{"compound": "GaScAl2B2N6", "space_group": "Cm", "method": "PBEsol", "remark": "doubtful: it includes the strain energy of another functional's geometry", "energy of mixing from GaAl3B2N6 and GaSc3B2N6 in the Cm structure [meV/atom]": 35.33}